## Cd2HgSe5Zn2 in R3m
MACE-MPA-0 (machine-learned potential) results
shear modulus (Hill average): 15.55 GPa
Young's modulus (Hill average): 41.81 GPa
elastic constant C11: 68.25 GPa
elastic constant C12: 32.21 GPa
elastic constant C13: 29.46 GPa
elastic constant C33: 84.29 GPa